When gaseous Mo(PMe3)⁻ (sextet, in loosely held pieces, anion of: (trimethylphosphine)molybdenum) is calculated with ωB97X-D3(BJ), the d(Mo–P) is 5.031 Å.